Computed values

| formula | space group | method | result |
|---|---|---|---|
| As4BeGe2Zn | I-4 | HISS | volume 20.8 Å³ per atom |
| Mg4IrPtSi2 | P-6m2 | PBEsol | formation energy from the elements -0.62 eV per atom |